AlGaInN3 (P3m1), cadmium dopant on an indium site (CdIn) (site 1 of 2), 1 in every 6 substituted by LDA (remark: doubtful: it includes the strain energy of another functional's geometry) -> substitution energy 1.79 eV
ordered Sn0.5Ge0.5O2 (I4_1/a), (001) surface plane, 8.0 Å slab by HSE06@PBE -> theoretical Eg 2.99 eV
TiSi (titanium monosilicide) (Cmmm), (010) surface plane, 10.3 Å slab by PBEsol -> electron work function 3.71 eV
AlInO3 (P6_3/mmc), (10-10) surface plane, 8.5 Å slab by PBE+D3(BJ) -> ionization energy 5.72 eV